Simulation summary

[r²SCAN+rVV10] C₆H₉BrN₄O [P1̄, triclinic]: 2p-projected electron count per C site in the occupied bands = 2.8, centroid of the occupied C 2p PDOS (E_VBM = 0) = -5.40 eV, 1s-projected electron count per H site in the occupied bands = 0.6, centroid of the occupied H 1s PDOS (E_VBM = 0) = -7.69 eV, 2p-projected electron count per O site in the occupied bands = 5.0, centroid of the occupied O 2p PDOS (E_VBM = 0) = -4.85 eV
[r2SCAN meta-GGA] NbPd₄Pt [Cmmm, orthorhombic]: elastic tensor component C44 = 89.5 GPa, elastic tensor component C55 = 111 GPa, elastic tensor component C66 = 101 GPa
[r2SCAN meta-GGA] Ag2BiGaS4 [Pmn21]: shortest Ga–S distance = 2.25 angstrom, shortest Ag–S distance = 2.54 angstrom, shortest Bi–S distance = 2.60 angstrom
[r2SCAN meta-GGA] Cu₃FeCr₈Se₁₆ [P4̄m2, tetragonal]: Cu 3d PDOS at E_F (states/eV/Cu atom) = 0.30, Fe 3d PDOS at E_F (states/eV/Fe atom) = 0.29, Cr 3d PDOS at E_F (states/eV/Cr atom) = 0.13, Se 4p PDOS at E_F (states/eV/Se atom) = 0.25
[r2SCAN meta-GGA] Sc₂AuSi₃ [Fmmm, orthorhombic]: maximum ρλ over the transport axes = 31.5 ×10⁻¹⁶ Ω m²
[r²SCAN+rVV10] HgNp₂I₆ [P3̄1m, trigonal]: 5d-projected electron count per Hg site in the occupied bands = 10, centroid of the occupied Hg 5d PDOS (E_VBM = 0) = -4.83 eV, 6d-projected electron count per Np site in the occupied bands = 1.9, 5f-projected electron count per Np site in the occupied bands = 4.2, centroid of the occupied Np 5f PDOS (E_VBM = 0) = -0.77 eV, 5p-projected electron count per I site in the occupied bands = 5.2
[r2SCAN meta-GGA] LiGaSnF₆ [P312, trigonal]: 4s-projected electron count per Ga site in the occupied bands = 0.4, centroid of the occupied Ga 4s PDOS (E_VBM = 0) = -7.34 eV, 4p-projected electron count per Ga site in the occupied bands = 0.6, centroid of the occupied Ga 4p PDOS (E_VBM = 0) = -5.30 eV, 5s-projected electron count per Sn site in the occupied bands = 1.9, centroid of the occupied Sn 5s PDOS (E_VBM = 0) = -3.07 eV
[r²SCAN+U] Ca₅MnO₆ [C2/m, monoclinic]: n-type DOS effective mass = 1.6 m0, N_C (300 K) = 5.1e+19 cm^-3, CB1–CB2 separation within the CBM spin channel = 0.65 eV, hole density-of-states effective mass = 26 m0, hole effective density of states (Nv) at 300 K = 3.4e+21 cm^-3, energy offset ΔE to the next same-spin valence band = 0.00 eV
[r²SCAN+rVV10] Cs₂CdZnP₂ [Ibam, orthorhombic]: average QTAIM charge of Cs = 0.69 e, average QTAIM charge of Cd = 0.52 e, average QTAIM charge of Zn = 0.61 e, average QTAIM charge of P = -1.25 e
[r²SCAN+rVV10] SrGeTe₃ [P2₁/c, monoclinic]: theoretical minimum vertical band gap in the presence of SOC = 0.53 eV
[r2SCAN meta-GGA] CaLaC₄ [C2/m, monoclinic]: nearest-neighbour spacing d(C–C) = 1.27 angstrom, shortest Ca–C distance = 2.54 angstrom, shortest La–C distance = 2.66 angstrom
[r2SCAN meta-GGA] BiTiS₂ [P2/c, monoclinic]: ε_2^inter(0.5 eV) = 28, ε_2^inter(0.75 eV) = 38, ε_2^inter(1 eV) = 20, ε_2^inter(1.25 eV) = 10, ε_2^inter(1.5 eV) = 9.4, ε_2^inter(2 eV) = 9.4
[r²SCAN+rVV10] C₈H₂₀Br₂N₂ [P2₁/c, monoclinic]: mean C Bader volume = 8.5 Å3, mean H Bader volume = 5.5 Å3, mean N Bader volume = 7.2 Å3, mean Br Bader volume = 39.5 Å3
[r2SCAN meta-GGA] VMnCoSi [F4̄3m, cubic]: G = 124 GPa, modulus of elasticity = 314 GPa, Poisson's ratio ν = 0.27, ρ = 7.21 g/cc, hydrostatic bulk modulus = 227 GPa, A_U = 0.45
[r2SCAN meta-GGA] MnCoNiGe [F4̄3m, cubic]: perceptual lightness L* = 76, a* value = -5, yellowness (b*) = 11, CIELAB chroma C* = 12
[r²SCAN+rVV10] C3H8N4O2 [P21/c]: elastic tensor component C46 = 2.0 GPa
[r²SCAN+rVV10 shifted to the HSE06 gap] ordered Hg₀.₅Cd₀.₅Cl [R3̄m, rhombohedral]: ordinary refractive index at 589 nm = 2.31, refractive index n_c at 589 nm = 2.10
[r2SCAN meta-GGA] ZrTiMoPt [F4̄3m, cubic]: bulk modulus = 188 GPa
[r2SCAN meta-GGA] Ba₃Cu₄Si₄ [C2/m, monoclinic]: elastic tensor component C44 = 32.6 GPa, elastic tensor component C55 = 39.1 GPa, elastic tensor component C66 = 26.9 GPa, elastic tensor component C15 = -2.2 GPa, elastic tensor component C25 = -3.3 GPa, elastic tensor component C35 = -8.3 GPa
[r2SCAN meta-GGA] Hf₂Ta₂C₃ [C2/m, monoclinic]: maximum ρλ over the transport axes = 32.0 ×10⁻¹⁶ Ω m²
[r2SCAN meta-GGA] LaNiAgAl₅ [Imm2, orthorhombic]: bulk modulus = 96 GPa
[r2SCAN meta-GGA] La2PdPt2 [Immm]: reflectivity at 450 nm = 43 %, reflectivity at 550 nm = 45 %, reflectivity at 633 nm = 44 %, reflectivity at 650 nm = 45 %
[r2SCAN meta-GGA] Y₃AgSnS₇ [P6₃, hexagonal]: mean Ag Bader volume = 17.5 Å3, mean Y Bader volume = 14.9 Å3, mean Sn Bader volume = 16.0 Å3, mean S Bader volume = 25.9 Å3
[r²SCAN + spin-orbit coupling] rock salt lithium hydride: spin-orbit-induced spin splitting in the valence band = 0.00 meV, spin-splitting coefficient α_VB = 0.00 eV Å, spin-splitting energy ΔE (CB) = 0.00 meV, spin-splitting coefficient α_CB = 0.00 eV Å